First-principles data

According to DFT-r2SCAN, orthorhombic BaAg3Cd2 intermetallic (Cmmm, orthorhombic) has a crystallographic density D_x of 7.86 g/cm^3, a signed distance to the hull of all other phases (positive above) of 0 meV/atom, an atomisation energy per atom of 2.36 eV atom⁻¹ and a DOS at the Fermi level of 0.40 per eV per atom.
At the DFT-r2SCAN level, the (1 0 2) tetragonal LaNiAsH surface (P4/nmm, tetragonal) (spin-restricted) shows an E_surf of 0.91 J m-2.
At the r²SCANh level, triclinic Sr24W7AsO48 (P-1, triclinic) shows a calculated bandgap of 1.10 eV.
According to DFT-r2SCAN, hexagonal Tb6FeBi2 intermetallic (P-62m, hexagonal) (remark: 4f moments left out; the magnetic order is undecided) has a magnetic moment per atom of 0.00 μ_B/atom.
At the r²SCAN+U level, the (130) surface of CaFe2O4 (Cmcm) shows a valence band maximum below the vacuum level of 4.79 eV.
At the DFT-r2SCAN level, monoclinic Mg15WSi16O48 (Cm, monoclinic) shows a bulk modulus of 225 GPa.
At the DFT-r2SCAN level, rhombohedral CoIr4 intermetallic (R-3m, rhombohedral) shows a largest atomic magnetic moment of 1.99 μB, a net magnetization of 0.37 T, a magnitude of the spin polarisation of the Fermi-level density of states of 18 % and an energy of the lowest non-ferromagnetic order relative to the ferromagnetic state of 9 meV per magnetic atom.
At the DFT-r2SCAN level, the (1 1 -1) monoclinic Sr2(O2)F2 surface (C2/m, monoclinic) shows an E_surf of 0.49 J m-2.
According to DFT-r2SCAN, the (0 0 1) surface of orthorhombic WNi2 intermetallic (Immm, orthorhombic) (spin-restricted) has a WF of 5.21 eV.
At the DFT-r2SCAN level, the (1 1 2) surface of orthorhombic Co5Ga6 intermetallic (Immm, orthorhombic) shows a WF of 4.45 eV.
At the r²SCAN with the RPA's correction level, the point defect V_N[0] in tetragonal Y2ZrN3 (yttrium zirconium nitride) (I4/mmm, tetragonal) shows a RPA-corrected E_f(V_X) for the most electronegative element X of 3.78 eV.
At the r²SCAN+rVV10 level, tetragonal Ag5CdCl8 (silver cadmium chloride) (I-4, tetragonal) shows a V/N of 21.8 Å³ per atom.
At the r²SCAN+rVV10 level, trigonal BaCu2GeS4 (P3_121, trigonal) shows a shear modulus of elasticity of 34 GPa and a tensile modulus of 88 GPa.
According to optB86b-vdW, orthorhombic Ga8AsP7Se32 (I222, orthorhombic) has an enthalpy of formation of -0.22 eV atom⁻¹.
At the DD-r²SCANH with spin-orbit coupling level, trigonal K2SnSb2Se6 (P-3, trigonal) shows a calculated bandgap of 1.52 eV.
At the DFT-r2SCAN level, La2Ni4GeSb3 (P-4m2) shows a magnetic moment per atom of 0.00 μ_B/atom.
According to DFT-r2SCAN, orthorhombic CuZn3InS5 (copper zinc indium sulfide) (C222_1, orthorhombic) has a crystallographic density D_x of 4.40 g/cm^3, a signed distance to the hull of all other phases (positive above) of 4 meV/atom and an atomisation energy per atom of 3.38 eV atom⁻¹.
According to DFT-r2SCAN, the (0 0 1) surface of monoclinic CrNi15Sb4 (chromium nickel antimonide) (P2_1/m, monoclinic) (slab: large) has a hydrogen adsorption energy calculated with the r²SCAN functional of -0.81 eV, an E_ads of CO (r2SCAN) of -2.229 eV and a difference in adsorption energy (H minus CO) at the r2SCAN level of 1.41 eV.
At the r²SCAN+rVV10 level, cubic BaScO3 (barium scandium oxide) (Pm-3m, cubic) shows a magnetic moment per atom of 0.20 μ_B/atom.
At the DFT-r2SCAN level, the (1 0 0) surface of tetragonal In2MoO6 (indium molybdenum oxide) (P4_2/mnm, tetragonal) shows an E_surf of 0.87 J m-2.
According to r²SCAN+U, tetragonal MnGeO4 (I4_1md, tetragonal) has a crystallographic density D_x of 5.70 g/cm^3 and a signed distance to the hull of all other phases (positive above) of 1 meV/atom.
According to DFT-r2SCAN, the (0 0 1) surface of orthorhombic NiGaAlO4 (nickel gallium aluminum oxide) (Imma, orthorhombic) (remark: on (001), with the saddle 0.14 eV below the gas) has an E_a(H2(g) dissociative adsorption, r2SCAN) of 0 eV.
According to r²SCAN+rVV10, chalcopyrite ZnSiP2 has a shear modulus of elasticity of 60 GPa and a tensile modulus of 149 GPa.
According to DFT-r2SCAN, Zn2SnSe4 (I-42m) has a magnetic moment per atom of 0.00 μ_B/atom.